DFT results

Task: estimate the HSE06 result for NaK2H2F (space group Cmcm, #63) (remark: doubtful: it includes the strain energy of another functional's geometry).
Answer: enthalpy of mixing ΔH_mix from the I4/mmm end members K3H2F and Na3H2F 31.27 meV atom⁻¹